Simulation summary

According to PBEsol on rescaled r2SCAN geometries, the Al_Cu-H_i pair in Cu (copper) (Fm-3m) (supercell, N<sub>sites</sub> = 108) (remark: not checked against measurements) has a binding energy (of the most stable configuration found, positive if they attract) of 0.000 eV.